{"compound": "orthorhombic YGa₂AlN₄", "space_group": "Pmm2", "system": "neutral Ga monovacancy, 32-atom cell, from the pure elements", "method": "SOGGA", "remark": "doubtful: it includes the strain energy of another functional's geometry", "ΔE_f [eV]": 6.93}
{"compound": "Pt6Ge3Si", "space_group": "C2/m", "system": "neutral Ge-on-Pt antisite (next to 3 Ge, 5 Pt and 2 Si), 30-atom cell, from the pure elements", "method": "optB88-vdW", "remark": "doubtful: it includes the strain energy of another functional's geometry", "ΔE_f [eV]": 1.79}
{"compound": "Ba2PI", "space_group": "R-3m", "system": "neutral P vacancy, 28-atom cell, from the pure elements", "method": "TM", "remark": "doubtful: it includes the strain energy of another functional's geometry", "ΔE_f [eV]": 3.06}
{"compound": "orthorhombic Cd₅ZnSTe₅", "space_group": "Pmm2", "system": "neutral Cd monovacancy (site 2 of 5), 24-atom cell, from the pure elements", "method": "r2SCAN+rVV10", "remark": "doubtful: it includes the strain energy of another functional's geometry", "ΔE_f [eV]": 2.96}
{"compound": "monoclinic Pt₄AuZn₁₀", "space_group": "C2/m", "system": "neutral interstitial Zn, 45-atom cell, from the pure elements", "method": "SG4", "remark": "doubtful: it includes the strain energy of another functional's geometry", "ΔE_f [eV]": -1.04}
{"compound": "LaPbSbO6", "space_group": "P312", "system": "neutral Cu interstitial, 27-atom cell, from the pure elements", "method": "SevenNet-0 (machine-learned potential)", "ΔE_f [eV]": 0.98}
{"compound": "rhombohedral In₂Ga₂PSb₃", "space_group": "R3̄m", "system": "neutral interstitial In, 32-atom cell, from the pure elements", "method": "r²SCAN", "remark": "doubtful", "ΔE_f [eV]": 0.59}
{"compound": "monoclinic MgSc₆HfN₈", "space_group": "C2/m", "system": "neutral N monovacancy (next to 2 Hf and 4 Sc), 48-atom cell, from the pure elements", "method": "optB88-vdW", "remark": "doubtful: it includes the strain energy of another functional's geometry", "ΔE_f [eV]": 4.19}
{"compound": "tetragonal Pt₂AuCu₅", "space_group": "I4/mmm", "system": "neutral Pt monovacancy, 32-atom cell, from the pure elements", "method": "PBEsol", "ΔE_f [eV]": 1.69}
{"compound": "hexagonal YPd₂Sn", "space_group": "P6₃/mmc", "system": "neutral interstitial Pd, 32-atom cell, from the pure elements", "method": "HSE06", "remark": "doubtful: it includes the strain energy of another functional's geometry", "ΔE_f [eV]": -0.46}
{"compound": "trigonal Hf₃Ti₂VN₆", "space_group": "P3m1", "system": "neutral Ti monovacancy (site 2 of 2), 48-atom cell, from the pure elements", "method": "HSE06", "remark": "doubtful: it includes the strain energy of another functional's geometry", "ΔE_f [eV]": 2.80}
{"compound": "monoclinic Y₆As₃TeS₂", "space_group": "C2/m", "system": "neutral As monovacancy (site 2 of 2), 36-atom cell, from the pure elements", "method": "r2SCAN+SOC", "remark": "doubtful: it includes the strain energy of another functional's geometry", "ΔE_f [eV]": 4.30}
{"compound": "hexagonal LaPt₃Al₂", "space_group": "P6/mmm", "system": "neutral interstitial Al, 36-atom cell, from the pure elements", "method": "MACE-MPA-0 (machine-learned potential)", "ΔE_f [eV]": 1.23}
{"compound": "Ta3VCr7Al", "space_group": "P3m1", "system": "neutral Cr vacancy (site 2 of 3), 36-atom cell, from the pure elements", "method": "LDA", "remark": "doubtful: it includes the strain energy of another functional's geometry", "ΔE_f [eV]": 3.20}
{"compound": "trigonal Ba₂SrAu₆", "space_group": "P3̄1m", "system": "neutral Ba monovacancy, 27-atom cell, from the pure elements", "method": "r2SCAN+D4", "ΔE_f [eV]": 3.69}
{"compound": "orthorhombic Ti₅Ga₂Sn", "space_group": "Fmmm", "system": "neutral Sn monovacancy, 32-atom cell, from the pure elements", "method": "PBEsol", "ΔE_f [eV]": 3.77}
{"compound": "MgCd5S6", "space_group": "R3", "system": "neutral Cd interstitial, 24-atom cell, from the pure elements", "method": "r2SCAN+D3(BJ)", "ΔE_f [eV]": 2.44}
{"compound": "monoclinic MgPb₂SnTe₄", "space_group": "P2/m", "system": "neutral interstitial Mg, 32-atom cell, from the pure elements", "method": "rVV10", "remark": "doubtful: it includes the strain energy of another functional's geometry", "ΔE_f [eV]": 1.19}
{"compound": "orthorhombic Ru₃Co₅", "space_group": "Cmm2", "system": "neutral Co monovacancy (next to 8 Co and 4 Ru), 32-atom cell, Ru-rich", "method": "PBEsol", "ΔE_f [eV]": 2.33}
{"compound": "InSbSeTe₂", "system": "neutral Se monovacancy in a sheet, 35-atom cell, from the pure elements", "method": "HSE06", "remark": "doubtful", "ΔE_f [eV]": 1.55}
{"compound": "trigonal Hf₃TaS₇Se", "space_group": "P3m1", "system": "neutral Hf monovacancy (site 3 of 3), 36-atom cell, from the pure elements", "method": "r2SCAN-L", "remark": "doubtful: it includes the strain energy of another functional's geometry", "ΔE_f [eV]": 7.22}
{"compound": "cubic Mg₄AlNbO₈", "space_group": "F4̄3m", "system": "neutral Al monovacancy, 56-atom cell, from the pure elements", "method": "WC", "remark": "doubtful: it includes the strain energy of another functional's geometry", "ΔE_f [eV]": 13.40}
{"compound": "tetragonal Ru₆IrAg", "space_group": "P4/mmm", "system": "neutral interstitial O, 32-atom cell, from the pure elements", "method": "r2SCAN+D3(BJ)-ATM", "ΔE_f [eV]": -0.16}
{"compound": "Mg4Pt2Ag", "space_group": "R-3m", "system": "neutral Ag vacancy, 28-atom cell, from the pure elements", "method": "r2SCAN+SOC", "remark": "doubtful: it includes the strain energy of another functional's geometry", "ΔE_f [eV]": 0.67}
{"compound": "tetragonal ScZrRuAg", "space_group": "P4mm", "system": "neutral Zr monovacancy, 32-atom cell, from the pure elements", "method": "PBEsol", "ΔE_f [eV]": 2.06}
{"compound": "orthorhombic Ir₂AuZn₄", "space_group": "Cmmm", "system": "neutral Ir monovacancy, 28-atom cell, from the pure elements", "method": "r²SCAN", "ΔE_f [eV]": 1.20}
{"compound": "trigonal Ta₂W₂S₃Se₅", "space_group": "P3m1", "system": "neutral Se-on-S antisite (site 2 of 3), 36-atom cell, from the pure elements", "method": "rVV10", "ΔE_f [eV]": 0.55}
{"compound": "monoclinic Rb₂TeSe₂", "space_group": "Cc", "system": "neutral Rb monovacancy (7-fold site), 30-atom cell, from the pure elements", "method": "r²SCAN", "ΔE_f [eV]": 2.93}
{"compound": "triclinic Sc₅SiTe₅", "space_group": "P1̄", "system": "neutral Te monovacancy (site 1 of 3), 33-atom cell, from the pure elements", "method": "MACE-MPA-0 (machine-learned potential)", "ΔE_f [eV]": 2.70}
{"compound": "tetragonal CrFe₂Pt₉", "space_group": "P4/mmm", "system": "neutral Cr-on-Pt antisite (site 2 of 4), 48-atom cell, from the pure elements", "method": "PBEsol", "remark": "not the ground state", "ΔE_f [eV]": 0.36}
{"compound": "hexagonal Mg₃Y₃AgCuZn", "space_group": "P6̄", "system": "neutral Mg-on-Y antisite, 27-atom cell, from the pure elements", "method": "HSE06", "remark": "doubtful: it includes the strain energy of another functional's geometry", "ΔE_f [eV]": 0.67}
{"compound": "trigonal Ti₂CoNi₂Si₄", "space_group": "P3̄m1", "system": "neutral Ni monovacancy, 36-atom cell, from the pure elements", "method": "SevenNet-l3i5 (machine-learned potential)", "ΔE_f [eV]": 1.63}